Computed values

Q: What does GAM give for stannite Cu<sub>2</sub>CdGeTe<sub>4</sub> (-1% axial strain in the [001] direction)?
A: The energy difference ΔE with respect to the unstrained lattice is 0.364 meV atom⁻¹ and the σ (uniaxial, tension positive) is -0.310 GPa.

Task: estimate the MS1 result for rhombohedral Na<sub>2</sub>ZrSeO<sub>6</sub> [R-3] (+2% (0001) biaxial strain).
Answer: energy difference ΔE with respect to the unstrained lattice 6.235 meV atom⁻¹ and average of the two in-plane principal stresses (tension taken as positive) 5.561 GPa

Task: estimate the r2SCAN result for chalcopyrite cadmium tin arsenide (+1.5% biaxial strain in (110), no Poisson relaxation).
Answer: energy difference ΔE with respect to the unstrained lattice 4.665 meV atom⁻¹ and average of the two in-plane principal stresses (tension taken as positive) 1.831 GPa

Q: What does SevenNet-0 (machine-learned potential) give for rhombohedral PdNi<sub>3</sub>GeSi<sub>3</sub> [R3] (-2% axial strain in the [11-20] direction)?
A: The energy difference ΔE with respect to the unstrained lattice is 1.036 meV atom⁻¹ and the σ (uniaxial, tension positive) is -1.369 GPa.

Q: What does EAM (force field) give for tetragonal WAl<sub>8</sub> [I4/mmm] (+1% (001) biaxial strain) (remark: doubtful: it relaxed to a cell whose proportions differ from the given one's by over 8%)?
A: The energy difference ΔE with respect to the unstrained lattice is 0.926 meV atom⁻¹ and the average of the two in-plane principal stresses (tension taken as positive) is 0.847 GPa.

Task: estimate the r2SCAN result for rhombohedral In<sub>2</sub>B<sub>2</sub>Al<sub>3</sub>As<sub>7</sub> [R3m] (-1% (0001) biaxial strain).
Answer: energy difference ΔE with respect to the unstrained lattice 2.172 meV atom⁻¹ and average of the two in-plane principal stresses (tension taken as positive) -1.575 GPa

Q: What does PET-OMAD-S (machine-learned potential) give for trigonal CaMgPd<sub>2</sub>Si<sub>2</sub> [P-3m1] (+0.5% axial strain in the [11-20] direction)?
A: The energy difference ΔE with respect to the unstrained lattice is 0.232 meV atom⁻¹ and the σ (uniaxial, tension positive) is 0.885 GPa.

Task: estimate the PET-OMAD-S (machine-learned potential) result for tetragonal Al<sub>3</sub>N<sub>2</sub>As [I-4m2] (+1.5% biaxial strain in (001), no Poisson relaxation).
Answer: energy difference ΔE with respect to the unstrained lattice 5.466 meV atom⁻¹ and average of the two in-plane principal stresses (tension taken as positive) 4.131 GPa

Q: What does PET-MAD-S 1.6+D3(BJ) (machine-learned potential) give for 3R-WS2 [R3m] (+4.5% shear strain between [1-100] and [11-20])?
A: The energy difference ΔE with respect to the unstrained lattice is 10.61 meV atom⁻¹ and the shear stress component is 4.277 GPa.

Task: estimate the PBEsol result for sphalerite-type cadmium telluride (shear strain of +1.5% between the [001] and [110] directions).
Answer: energy difference ΔE with respect to the unstrained lattice 0.477 meV atom⁻¹ and shear stress component 0.298 GPa

Task: estimate the SOGGA result for rhombohedral In<sub>5</sub>N<sub>2</sub>As<sub>2</sub>Sb [R3m] (-1% axial strain in the [0001] direction).
Answer: energy difference ΔE with respect to the unstrained lattice 0.801 meV atom⁻¹ and σ (uniaxial, tension positive) -1.067 GPa

Q: What does PET-OMAD-S (machine-learned potential) give for MgCu2-type ScNi<sub>2</sub> (under uniaxial strain of +2% in the [001] direction, other dimensions fixed)?
A: The energy difference ΔE with respect to the unstrained lattice is 3.389 meV atom⁻¹ and the σ (uniaxial, tension positive) is 4.043 GPa.